DFT results

Tl3VSe2S2 (Fmm2) / vdW-DF2 / energy of mixing from Tl3VS4 and Tl3VSe4 in the I-43m structure -3.060 meV/atom